ordered Hf₀.₅Zr₀.₅W₂ in F4̄3m, substitutional Ti impurity at the Hf site, 1/4 substitution
functional: PBE
a: 7.617 Å
average distance from the dopant site to its 16 nearest neighbors: 3.183 Å
volumetric strain based on volume per atom: -0.664 %

CoAl₃ in P4/mmm, substitutional Mn impurity at the Co site, 1/8 substitution
functional: r2SCAN
a: 2.733 Å
c-axis lattice parameter: 7.465 Å
average distance from the dopant site to its 12 nearest neighbors: 2.592 Å
volumetric strain based on volume per atom: 1.106 %

YSc₂N₃ in I4/mmm
functional: PBEsol
a: 3.273 Å
c-axis lattice parameter: 13.78 Å
crystal density: 4.969 g/cc
nearest-neighbor distance averaged over all atoms: 2.210 Å
shortest interatomic distance: 2.158 Å

BN in P6̄m2
functional: r²SCAN+rVV10
a: 2.500 Å
c-axis lattice parameter: 6.507 Å
experiment: a = 2.504, c = 6.661 Å (α, hexagonal)